{"formula": "(100) tetragonal MgCd4S3Te2 surface", "sg": "I-4m2", "case": "slab thickness = 8.6 Å", "xc": "r²SCAN", "valence band maximum below the vacuum level [eV]": 5.69}
{"formula": "(010) monoclinic CsTlTeSe2 surface", "sg": "C2/m", "case": "slab thickness = 5.4 Å", "xc": "HSE06", "valence band maximum below the vacuum level [eV]": 4.36}
{"formula": "MgCdSeTe", "sg": "Cc", "case": "(010) surface, 4.4 Å film", "xc": "LDA", "valence band maximum below the vacuum level [eV]": 6.04}
{"formula": "(11-20) rhombohedral InAl3BAs5 surface", "sg": "R3m", "case": "slab thickness = 3.9 Å", "xc": "HISS", "valence band maximum below the vacuum level [eV]": 5.97}
{"formula": "(001) monoclinic MnSe2O5 surface", "sg": "C2/c", "case": "slab thickness = 7.6 Å", "xc": "LDA", "valence band maximum below the vacuum level [eV]": 4.97}
{"formula": "(100) tetragonal MgTl2SiSe4 surface", "sg": "I-42m", "case": "slab thickness = 11.9 Å", "xc": "AM05", "valence band maximum below the vacuum level [eV]": 5.66}
{"formula": "(11-20) trigonal MgCd3Se3Te surface", "sg": "P3m1", "case": "slab thickness = 4.4 Å", "xc": "HISS", "valence band maximum below the vacuum level [eV]": 6.73}
{"formula": "rhombohedral Rb2K2CdP2 (rubidium potassium cadmium phosphide)", "sg": "R-3m", "case": "(11-20) facet, slab thickness = 8.7 Å", "xc": "r²SCAN", "valence band maximum below the vacuum level [eV]": 2.75}